First-principles data

According to r2SCAN+D3(BJ), Cs$_2$HIRb$_2$Te in Imm2, orthorhombic (remark: doubtful: it includes the strain energy of another functional's geometry) has an energy of mixing from Cs4TeHI and Rb4TeHI in the I4mm structure of 8.163 meV/atom.